Simulation summary

## Li2EuGeSeS3 (Cm)
HSE06 results
calculated least direct gap: 2.12 eV

## LaNdCl6 (P-6)
HSE06 results
remark: 4f levels left out
calculated least direct gap: 5.70 eV

## NaLaCl4 (C2/c)
HSE06 results
calculated least direct gap: 6.09 eV
calculated band gap with spin-orbit coupling: 6.00 eV
calculated least direct gap with spin-orbit coupling: 6.09 eV

## CsKAgF6 (C2)
HSE06 results
calculated least direct gap: 2.20 eV